| crystal | space group | case | functional | unit-cell parameter a [Å] | ⟨dNN⟩ (dopant site, 6-fold coordination) [Å] | relative change in mean atomic volume [%] |
|---|---|---|---|---|---|---|
| NaBaHfNbO6 | F-43m | W substituting for Nb, 1 in 4 | r²SCAN | 8.116 | 1.951 | -0.477 |